## (100)-oriented tetragonal Co-Ga compound CoGa3 surface [P42/mnm], 6.3 Å thick film
MACE-MPA-0 (machine-learned potential) results
surface energy γ: 1.36 J/m²

## (0001)-oriented trigonal vanadium gallium antimonide VGaSb surface [P3112], 9.3 Å thick film
PET-OMat-S (machine-learned potential) results
surface energy γ: 0.83 J/m²

## (10-10)-oriented rhombohedral Al-Cu compound AlCu surface [R-3m], 4.8 Å thick film
DFT (PBEsol) results
surface energy γ: 1.19 J/m²

## ScZr3Si4 [Imm2], (100) surface, 9.5 Å film
DFT-LDA results
remark: doubtful: it includes the strain energy of another functional's geometry
surface energy γ: 2.60 J/m²

## (11-20)-oriented rhombohedral TaSiC2 surface [R3m], 4.8 Å thick film
DFT (PBE) results
remark: doubtful: it includes the strain energy of another functional's geometry
surface energy γ: 1.96 J/m²

## (11-20)-oriented trigonal ordered Cd0.5Zn0.5Te surface [P3m1], 6.6 Å thick film
DFT (PBEsol) results
surface energy γ: 0.26 J/m²

## (110)-oriented zincblende cadmium(II) telluride surface, 11.4 Å thick film
Stillinger-Weber (force field) results
surface energy γ: 0.55 J/m²

## Ga5P2As3 [R3m], (11-20) surface, 7.9 Å film
DFT (PBEsol) results
surface energy γ: 0.73 J/m²